Q: What does PET-OMat-S (machine-learned potential) give for alpha-lithium iron(II) phosphate (+0.8% biaxial strain in the (100) plane) (remark: not the ground state)?
A: The total energy per atom referenced to zero strain is 0.648 meV atom⁻¹ and the avg. in-plane stress (+ = tension) is 1.192 GPa.

Q: What does MACE-MPA-0 (machine-learned potential) give for IrRu3Si4 (space group #6) (remark: without LO-TO splitting)?
A: The maximum zone-center phonon frequency (no LO-TO splitting) is 402 cm^-1.